Formula, Symmetry, System, Method, Remark, Substitution energy E_sub [eV]
Sr2PtCu3Ge4, No. 21, "Bi dopant on a Ge site (BiGe) (site 3 of 3), 1/12 substitution", hybrid DFT (HSE06), doubtful, 0.14
Ga4NPAs2, Pmm2, "O substituting for N, 1 in 4", hybrid DFT (HSE06), -, -2.18
NbW2MoS8, Imm2, "Bi substituting for W, 1 in 4", rev-vdW-DF2, doubtful: it includes the strain energy of another functional's geometry, 6.29
InAlBP3, P3m1, "S substituting for P (next to 1 B), 1 in 27", SevenNet-l3i5 (machine-learned potential), -, -0.72
1T-TaS2, P-3m1, "In substituting for Ta, 1 in 9", optB86b-vdW, doubtful: it includes the strain energy of another functional's geometry, 2.71
In5Al2Sb7, No. 44, "As dopant on a Sb site (AsSb) (site 3 of 4), 1/14 substitution", DFT (r2SCAN), -, -0.25
Pd4Ag, C2/m, "Cu substituting for Pd (next to 4 Ag and 8 Pd), 1 in 28", DFT (PBEsol), doubtful: it relaxed to a cell whose proportions differ from the given one's by over 8%, -0.15
Ba2MgAl7, P-4m2, "Ag substituting for Mg, 1 in 4", DFT (r2SCAN), -, -0.06
YPt3As, No. 107, "Au dopant on a Pt site (AuPt) (8-fold site), 1/15 substitution", hybrid DFT (HSE06), -, 1.19
C15 TiCo2, -, "La dopant on a Ti site (LaTi), 1/8 substitution", DFT (PBEsol), -, 1.72
K2Li2ZrTe4, No. 5, "Sb dopant on a Zr site (SbZr), 1/4 substitution", hybrid DFT (HSE06), -, 3.55
TiTaNbRh, No. 216, "Mo dopant on a Ta site (MoTa), 1/8 substitution", DFT (r2SCAN), -, 0.27
Mo3Te4, R-3, "Mn substituting for Mo, 1 in 12", DFT (r2SCAN), -, 0.63
ZnGa3Al12, No. 123, "In dopant on an Al site (InAl) (site 3 of 5), 1/24 substitution", mBEEF, doubtful: it includes the strain energy of another functional's geometry, 0.58
LaIr2B2N, No. 139, "Rh dopant on an Ir site (RhIr), 1/10 substitution", r2SCAN+SOC, -, -0.06
FeSi-type PdAl, -, "Zr dopant on a Pd site (ZrPd), 1/16 substitution", DFT (PBEsol), doubtful, 2.40